Computed values

Crystal	Symmetry	System	Method	Remark	top zone-centre optical mode [cm⁻¹]
Zn₄SSe₂Te	No. 25	under +2.4% shear between [100] and [010]	DFT (r2SCAN)	without LO-TO splitting	288